DFT results

ensemble Monte Carlo (on r2SCAN's valleys corrected by HSE06) run on GaHg₂AgS₄ (space group I4̄2m, #121), bands: hse06, direction: fastest, kelvin: 300, field: 100, length: 50 finished: mean velocity of electrons over their first 50 nm at 100 kV/cm = 3.21 10⁷ cm/s, electron mobility along the field by Monte Carlo = 670 cm²/(V s)
ensemble Monte Carlo (on r2SCAN's valleys corrected by HSE06) run on ordered Mg₀.₅Zn₀.₅S (space group Cmmm, #65) finished: mean velocity of electrons over their first 50 nm at 100 kV/cm = 1.57 10⁷ cm/s, drift velocity of electrons at 100 kV/cm = 1.71 10⁷ cm/s